DFT results

a mean-field microkinetic model on optB88-vdW//rev-vdW-DF2 (worse than guessing on published processes) run on IrCl(CO)3/Si2H6 thermal ALD process for Ir on Ir(111), doses: 10 Pa for 2 s then 100 Pa for 10 s, with 5 s purges (remark: this model missed its lab check; the model has no sink for the precursor's carbon, so any that stays limits growth; some by-products' volatility is assumed; self-limited growth, with solid Ir3Si4 favoured) finished: net Ir growth per cycle (100 °C) = 3.6 atoms/nm²